Cu₂HgO₃ in R3̄m; DFT (PBEsol); lowest zone-centre optic mode frequency (negative when imaginary) -58.46 cm-1
HfAg3S4 in P-43m; HSE06 hybrid DFT; lowest zone-centre optic mode frequency (negative when imaginary) 35.74 cm-1
LiHfPdGa in F-43m; SOGGA; lowest zone-centre optic mode frequency (negative when imaginary) 163.5 cm-1; relative permittivity εr (electronic contribution, averaged over directions) 19.15; mean long-wavelength refractive index 4.376; birefringence Δn (ne − no) 0.000
CuSnS₃ in R3̄; rVV10; lowest zone-centre optic mode frequency (negative when imaginary) 54.06 cm-1
Ba₃Ca₃Bi₂SbH₃ in R32, at 4 GPa; MACE-MPA-0 (machine-learned potential); lowest zone-centre optic mode frequency (negative when imaginary) 36.57 cm-1
Bi₃AlS₆ in R3m; r2SCAN+D3(BJ); lowest zone-centre optic mode frequency (negative when imaginary) 17.51 cm-1
NiPt2Au9 in C2/m, +3% biaxial strain in the (001) plane, other dimensions held; EAM (force field); lowest zone-centre optic mode frequency (negative when imaginary) 28.98 cm-1
ScRh₃B₂ in P6/mmm, +1.5% shear strain between [0001] and [1-100]; r2SCAN meta-GGA; lowest zone-centre optic mode frequency (negative when imaginary) -25.54 cm-1